Simulation summary

| formula | space group | system | theory | remark | result |
|---|---|---|---|---|---|
| Na4HgP2 | R-3m | La on Hg's site | r2SCAN+rVV10 with HSE06 band edges | further charges may be stable | number of unpaired electrons in the +1 charge state 0.00; number of unpaired electrons in the 0 charge state 1 |
| Ag2InAlO4 | P-3m1 | O vacancy, site 2d at 1/3 2/3 0.09 | r2SCAN with HSE06 band edges | further charges may be stable | number of unpaired electrons in the +1 charge state 1; number of unpaired electrons in the 0 charge state 0.00 |
| Ca$_2$Zr$_3$O$_8$ | C2/m | Cl$_{\mathrm{O}}$ center, site 4i at 0.4 0 0.57 | r2SCAN with HSE06 band edges | further charges may be stable | number of unpaired electrons in the +1 charge state 0.00; number of unpaired electrons in the 0 charge state 1 |
| LuY$_3$O$_6$ | C2 | N$_{\mathrm{O}}$ center, site 4c at 0.14 0.38 0.26 | r2SCAN with HSE06 band edges | further charges may be stable | number of unpaired electrons in the +3 charge state 2; number of unpaired electrons in the +2 charge state 1; number of unpaired electrons in the 0 charge state 1; number of unpaired electrons in the -1 charge state 0.00 |
| BaAsSe3 | P21/c | Cl on Se's site, site 4e at 0.13 0.19 0.95 | r2SCAN+rVV10 with HSE06 band edges | - | number of unpaired electrons in the +1 charge state 0.00; number of unpaired electrons in the 0 charge state 1; number of unpaired electrons in the -1 charge state 0.00 |
| Sr$_2$B$_5$O$_9$(OH)·H$_2$O | P1 | Li$_{\mathrm{Sr}}$ center, site 1a at 0.0 0.81 0.48 | r2SCAN with HSE06 band edges | further charges may be stable | number of unpaired electrons in the 0 charge state 1; number of unpaired electrons in the -1 charge state 0.00 |
| Dy$_2$ZnS$_4$ | Pnma | Ni$_{\mathrm{Zn}}$ center | r2SCAN with HSE06 band edges | - | number of unpaired electrons in the +1 charge state 3; number of unpaired electrons in the 0 charge state 2; number of unpaired electrons in the -1 charge state 1; number of unpaired electrons in the -2 charge state 0.00 |
| ordered Ga$_{0.8}$Al$_{0.2}$Sb | R3m | Sb$_{\mathrm{i}}$ center | r2SCAN+rVV10 with HSE06 band edges | - | number of unpaired electrons in the +1 charge state 0.00; number of unpaired electrons in the 0 charge state 1; number of unpaired electrons in the -1 charge state 0.00 |